{"compound": "tetragonal plutonium(III) oxyfluoride (PuOF)", "space_group": "P4/nmm, #129", "method": "r2SCAN", "bulk-to-shear modulus ratio": 2.41, "longitudinal acoustic velocity [km/s]": 4.30, "S-wave velocity V_S [km/s]": 2.22, "average acoustic velocity [km/s]": 2.49, "T_D [K]": 300, "glass limit of κ_lat [W/m·K]": 0.80}